DFT results

With DFT-PBEsol, we obtain for Sr₂ScO₃F (No. 129) a B0 of 103 GPa.
Calculations on Ca₂Pd₆As₃ (No. 189) with DFT-PBEsol yield a B0 of 112 GPa.
With MACE-MPA-0 (machine-learned potential), we obtain for CoPt3Cu3 (R3m) a B0 of 184 GPa.
With rVV10, we obtain for KC₂N₅H₄O₆ (No. 1) a B0 of 20 GPa.
Calculations on Ti₃Ge (No. 63) with DFT (LDA) yield a B0 of 142 GPa.
With DFT-PBEsol, we obtain for Ba₂TeH₂ (No. 139) a B0 of 34 GPa.
With rVV10, we obtain for TaMoSe₄ (No. 51) a B0 of 46 GPa.
With vdW-DF-cx, we obtain for ferroelectric LiNbO3 (R3c) a B0 of 116 GPa. As measured, it has a bulk modulus of 114.9 GPa (trigonal, single crystal, 293 K, Hill average of single-crystal constants, adiabatic, resonance).
Calculations on Cs₂NaLiTeSe (No. 24) with DFT-r2SCAN yield a B0 of 18 GPa.
With rVV10, we obtain for FeRhSe₂ (No. 115) a B0 of 46 GPa.
Calculations on MnNi₃Ga₂ (No. 164) with DFT-PBEsol yield a B0 of 177 GPa.
Calculations on PtAuCuIn (No. 119) with DFT-PBEsol yield a B0 of 171 GPa.
With PET-MAD-S 1.6 (machine-learned potential), we obtain for SrCuAs (P-6m2) a B0 of 58 GPa.
With PET-OMAD-S (machine-learned potential), we obtain for Ba₄Ca₄Zn₃Cd (No. 8) a B0 of 14 GPa.
With PET-OMat-S (machine-learned potential), we obtain for W2RuPt (I4/mmm) a B0 of 299 GPa.
With DFT-PBEsol, we obtain for Y₃Ir₂RhZn₃ (No. 189) a B0 of 122 GPa.
Calculations on Y₂Se₂Te (No. 71) with PET-OMAD-S (machine-learned potential) yield a B0 of 41 GPa.
Calculations on Sc₆RuGe₂ (No. 189) with DFT-PBEsol yield a B0 of 90 GPa.
Calculations on CsNiC₂N₂Br (No. 139) with DFT-r2SCAN yield a B0 of 35 GPa.
With DFT-r2SCAN, we obtain for Nb₄Co₃IrPb₄ (No. 215) a B0 of 159 GPa.
With DFT-PBEsol, we obtain for B20 PtAl (P213) a B0 of 203 GPa.
Calculations on Ti₂CrCN₂ (No. 107) with DFT-PBEsol (remark: not the ground state) yield a B0 of 278 GPa.
Calculations on Li₂AlGaTe₄ (No. 82) with DFT-PBEsol yield a B0 of 30 GPa.
Calculations on RuRh₂Pt (No. 99) with DFT-PBEsol yield a B0 of 302 GPa.
Calculations on AuGaSe₂ (No. 84) with DFT-PBEsol yield a B0 of 9 GPa.
With DFT-PBEsol, we obtain for SrScPt2Ga2 (P-3m1) a B0 of 87 GPa.
Calculations on Ca₄PdN₂ (No. 63) with PET-OMAD-S (machine-learned potential) yield a B0 of 64 GPa.
Calculations on Ti₂CoNi₃Al₁₀ (No. 38) with EAM (force field) (remark: doubtful: it relaxed to a cell whose proportions differ from the given one's by over 8%) yield a B0 of 72 GPa.
Calculations on Mg3PdZn (C2/m) with DFT-PBEsol yield a B0 of 62 GPa.
Calculations on Cu2Sb-type MnAlGe (No. 129) with DFT-PBEsol yield a B0 of 137 GPa.
Calculations on Sc3PtGa2Al3 (P-62m) with DFT-PBEsol yield a B0 of 110 GPa.
Calculations on ordered Ta₀.₅Nb₀.₅V₅ (No. 12) with DFT-PBEsol yield a B0 of 194 GPa.